Simulation summary

Q: What does PBE give for rhombohedral ordered Ga0.5Al0.5N [R3m]?
A: The volume is 11.3 Å^3/atom.

Q: What does LDA give for tetragonal Si2GeC [P-4m2]?
A: The volume is 14.8 Å^3/atom.